Calculated properties

Compound  Space group  Theory  Calculated band-gap energy [eV]  lab value
tetragonal Mg$_{2}$Ag$_{3}$  I4/mmm, tetragonal  r2SCAN  0.0  -
monoclinic NaRhCl$_{4}$  C2/c, monoclinic  r²SCAN+rVV10  2.0  -
orthorhombic HfSe$_{2}$Cl$_{12}$  Fdd2, orthorhombic  HSE06  4.1  -
monoclinic RbNaZnTe$_{2}$  C2/c, monoclinic  r²SCAN+rVV10  2.4  -
monoclinic BaAg$_{2}$GeSeS$_{3}$  Cm, monoclinic  r²SCAN+rVV10  0.8  -
α-ZrSi  Pnma  HSE06  0.0  band gap 0 eV (B27, metallic, no gap)
Li2ZnGeS4  Pna21  HSE06  3.9  Li2ZnGeS4 (β, monoclinic, Pc): band gap 3.49 eV
orthorhombic ZrPdZn  Cmcm, orthorhombic  r2SCAN  0.0  -
trigonal ZrNi$_{3}$Zn$_{2}$  P$\bar{3}$m1, trigonal  r2SCAN  0.0  -
Ba6Ni25S27  Pm-3m  r2SCAN  0.0  -
Am2MoN4  Fddd  r2SCAN  0.0  -
orthorhombic Rb$_{2}$Cu$_{2}$SeS  Amm2, orthorhombic  HSE06  2.6  -
triclinic GeB$_{2}$O$_{5}$  P1, triclinic  r²SCAN+rVV10  5.4  -
Sr3Rh2O9  R-3c  HSE06  2.1  -
monoclinic Tl$_{3}$BiSc$_{2}$S$_{6}$  C2/m, monoclinic  HSE06  1.2  -
trigonal ZnSnF$_{6}$  P$\bar{3}$1c, trigonal  HSE06  6.3  -